{"formula": "one Ag atom on free-standing monolayer 1H-MoSe2 with a vacancy of one Mo and three of its Se neighbours (cut from the upper face)", "xc": "r2SCAN+rVV10", "remark": "not checked against measurements; leaving the opening costs more", "crossing barrier from the upper face to the lower face, with the landed adatom as initial state [eV]": 0.20, "through-layer migration barrier for an atom landing on the lower face, relative to its landing site [eV]": 0.11, "penetration barrier through the sheet from the most stable site [eV]": 0.27}
{"formula": "one W atom on free-standing pristine monolayer 1H-MoSe2", "xc": "RPBE on r2SCAN+rVV10 geometries", "remark": "not checked against measurements; the top is a crossing of two electronic states; a trap on the path costs more to leave; assumes that the spin changes freely", "cross-layer diffusion barrier starting at the landing site [eV]": 0.17}
{"formula": "one Mg adatom on free-standing graphene with a ring vacancy, i.e. six atoms of one hexagon missing", "xc": "r2SCAN+rVV10", "remark": "not checked against measurements; the atom falls into the opening, which then holds it; leaving the opening costs more", "cross-layer diffusion barrier starting at the landing site [eV]": 0.00}
{"formula": "one lithium atom on free-standing monolayer 1H-MoS2 with one molybdenum vacancy", "xc": "HSE06+rVV10 on r2SCAN+rVV10 geometries", "remark": "not checked against measurements; a trap on the path costs more to leave; leaving the opening costs more; this method shows no barrier at that structure", "cross-layer diffusion barrier starting at the landing site [eV]": -0.04}
{"formula": "single Zn atom on S-deficient freestanding monolayer 1H-MoS2, two neighbouring S atoms removed from the top surface", "xc": "r2SCAN+rVV10", "remark": "not checked against measurements; assumes that the spin changes freely", "crossing barrier from the upper face to the lower face, with the landed adatom as initial state [eV]": 3.48, "through-layer migration barrier for an atom landing on the lower face, relative to its landing site [eV]": 2.63}
{"formula": "single Ca atom on freestanding monolayer h-BN with one N vacancy", "xc": "HSE06+rVV10 on r2SCAN+rVV10 geometries", "remark": "not checked against measurements", "crossing barrier from the upper face to the lower face, with the landed adatom as initial state [eV]": 3.75, "through-layer migration barrier for an atom landing on the lower face, relative to its landing site [eV]": 3.75}
{"formula": "Re/1T-PtSe2 monolayer with one upper-face Se monovacancy (one Re atom, no substrate)", "xc": "r2SCAN+rVV10", "remark": "not checked against measurements; from below, a trap on the path costs more to leave", "crossing barrier from the upper face to the lower face, with the landed adatom as initial state [eV]": 1.97, "through-layer migration barrier for an atom landing on the lower face, relative to its landing site [eV]": 1.25}
{"formula": "one Li atom on free-standing graphene with a single C vacancy, at 4% biaxial tension", "xc": "RPBE on r2SCAN+rVV10 geometries", "remark": "not checked against measurements", "cross-layer diffusion barrier starting at the landing site [eV]": 1.81}
{"formula": "Sn adatom on a free-standing 1H-WS2 monolayer with two neighbouring V_S2 column vacancies, top and bottom S missing in each", "xc": "HSE06+rVV10 on r2SCAN+rVV10 geometries", "remark": "not checked against measurements", "cross-layer diffusion barrier starting at the landing site [eV]": 2.95}
{"formula": "one Li atom on a free-standing trigonal-prismatic (1H) WSe2 monolayer lacking one Se atom in the upper face and the Se atom directly beneath it", "xc": "rev-vdW-DF2 on r2SCAN+rVV10 geometries", "remark": "not checked against measurements; the path crosses beside the opening", "cross-layer diffusion barrier starting at the landing site [eV]": 3.41}
{"formula": "lone aluminum adatom on suspended monolayer 1H-MoSe2 with one oxygen dopant replacing an Se atom of the upper face", "xc": "rev-vdW-DF2 on r2SCAN+rVV10 geometries", "remark": "not checked against measurements", "crossing barrier from the upper face to the lower face, with the landed adatom as initial state [eV]": 3.10, "through-layer migration barrier for an atom landing on the lower face, relative to its landing site [eV]": 2.23}
{"formula": "one Pd atom on free-standing monolayer 1H-MoS2 with two S vacancies, one in each face and as close as they can be", "xc": "HSE06+rVV10 on r2SCAN+rVV10 geometries", "remark": "not checked against measurements", "cross-layer diffusion barrier starting at the landing site [eV]": 3.83}